Formula & Symmetry & Case & Functional & Remark & Result \\
\hline
wurtzite-type ZnO with cadmium substituted on 8.33% of the cation sites & - & (0001) film, ε$_{xx}$ = ε$_{yy}$ = -3%, single SQS cell (Zn$_{44}$Cd$_{4}$O$_{48}$) & LDA & not checked against measurements; the gap is narrow, which makes responses unsure & stiffened longitudinal acoustic velocity along c 6.96 km/s \\
a-InGaZnO$_{4}$ obtained at a quenching rate of 270 K ps⁻¹ & - & O atom (bonded to 2 In, 1 Ga and 1 Zn; to 2 In and 1 Ga without the defect; 2.91 Å from the defect) at interstitial H (charge +1; as a hydroxyl; nearest metals Zn at 2.6 Å, In at 2.6 Å, In at 2.7 Å, Zn at 2.9 Å and Ga at 3.2 Å) & r2SCAN & not checked against measurements; a learned potential made the glass; includes a lasting rearrangement of the glass; without the cell's charged background, about 0.2 eV higher per unit of positive charge; with the core hole its sign may differ & initial-state O 1s core-level binding energy shift relative to the O average in the defect-free film 0.77 eV; ΔE$_{B}$(O 1s, initial state) with respect to the same site in the defect-free cell 0.52 eV \\
TiN(111), with a full layer of O in the places of the next N & - & one impact of a neutral 25 eV Ar atom, incident along the surface normal, on a trajectory passing 0.46 Å from the O atom 0.9 Å above the top and 1.34 Å from the Ti atom at the top, substrate at 0 K & r²SCAN molecular dynamics & one trajectory, not a mean & kinetic energy of the remaining atoms at the end of the simulation (259 fs) 7.28 eV; net potential energy gained by the end of the 259 fs simulation 8.37 eV; total energy absorbed by the damping that represents the bulk at the final time of 259 fs 6.21 eV \\
cubic Y2O3 & Ia-3 & Zr on Y's site next to Zr on Y's site, charge 0, on the Y site with 6 O at 2.25 to 2.33 Å, atom: Zr with 6 O at 2.10 to 2.72 Å, part of the defect & r2SCAN & - & ground-state partial charge on zirconium from Bader analysis 2.02 e \\